Q: What does r2SCAN give for one additional B atom incorporated in an amorphous Ti42Si8N50 matrix (in one cell, at the highest saddle of the easiest endless path, with nearby atoms N 1.39, Si 1.90, Si 2.14, Ti 2.15 Å away) (remark: a learned potential made the glass)?
A: The imaginary vibrational frequency of B in the fixed host (lowest of three modes) is 118 cm⁻¹, the vibrational frequency of B in the fixed host (middle of three modes) is 558 cm⁻¹ and the vibrational frequency of B in the fixed host (highest of three modes) is 1101 cm⁻¹.